First-principles data

formula & symmetry & case & method & result \\
\hline
TaMo2Si6 & C222, No. 21 & - & HISS & D(E) averaged from about 0.2 eV below to about 0.2 eV above EF 0.221 states/eV per atom \\
CoNiAg4 & P4/mmm, No. 123 & - & TM & D(E) averaged from about 0.2 eV below to about 0.2 eV above EF 0.655 states/eV per atom; spin polarisation in the vicinity of the Fermi level -36.82 %; largest atomic spin magnetic moment 1.900 μ_B \\
NbSi4C5 & Imm2 & - & r²SCAN & D(E) averaged from about 0.2 eV below to about 0.2 eV above EF 0.212 states/eV per atom; G_VRH 133.2 GPa; polycrystalline Young's modulus (Hill) 331.3 GPa; Poisson's ratio (Voigt–Reuss–Hill average) 0.243; vL (polycrystal) 9.924 km/s; transverse wave speed cT in a polycrystalline solid 5.780 km/s \\
Sc4SiGeS2 & I-4m2, No. 119 & - & rev-vdW-DF2 & D(E) averaged from about 0.2 eV below to about 0.2 eV above EF 0.216 states/eV per atom \\
AgCu & Pm-3m, No. 221 & at the lattice parameters of PdCu & SCAN & D(E) averaged from about 0.2 eV below to about 0.2 eV above EF 0.257 states/eV per atom; average Fermi velocity 13.62 10⁵ m/s \\
orthorhombic OsB2 & Pmmn & -1% biaxial strain in the (001) plane & WC & D(E) averaged from about 0.2 eV below to about 0.2 eV above EF 0.198 states/eV per atom \\
PdAu5 & Cmmm, No. 65 & - & r²SCAN & D(E) averaged from about 0.2 eV below to about 0.2 eV above EF 0.294 states/eV per atom \\
VCo3Ga4 & P4/mmm, No. 123 & - & r²SCAN & D(E) averaged from about 0.2 eV below to about 0.2 eV above EF 0.513 states/eV per atom \\
CaIn3Al & I4mm, No. 107 & at p = 2 GPa & TASK & D(E) averaged from about 0.2 eV below to about 0.2 eV above EF 0.196 states/eV per atom \\
W2MoSnC4 & P3m1, No. 156 & - & PBEsol & D(E) averaged from about 0.2 eV below to about 0.2 eV above EF 0.322 states/eV per atom \\
SrMgCu2Cd2 & P-3m1, No. 164 & - & r²SCAN & D(E) averaged from about 0.2 eV below to about 0.2 eV above EF 0.423 states/eV per atom \\
BaMg2In2 & I4/mmm, No. 139 & at the lattice parameters of BaMg2Au2 & PBEsol & D(E) averaged from about 0.2 eV below to about 0.2 eV above EF 0.612 states/eV per atom \\